First-principles data

Crystal	Symmetry	Case	Method	Result
VPd2Au	P4/mmm	on the lattice of VPd2Cu	LAK	density of electronic states g(E) within roughly 0.2 eV on either side of the Fermi level 0.787 states/eV per atom; average band velocity magnitude at EF 3.932 10⁵ m/s
TiTa3	Cmcm	-	DFT (LDA)	density of electronic states g(E) within roughly 0.2 eV on either side of the Fermi level 1.653 states/eV per atom